DFT (PBE) run on HfZr7C3N5 (Cm) (remark: doubtful: it includes the strain energy of another functional's geometry) finished: energy of mixing from HfZr7N8 and HfZr7C8 in the C2/m structure = -42.34 meV/atom